Calculated properties

formula & symmetry & system & theory & γ$_{surf}$ [J/m^2] \\
\hline
ScZr$_{4}$Cu(110) slab & No. 123 & 8.9 Å thick film & PET-MAD-S 1.6 (machine-learned potential) & 1.59 \\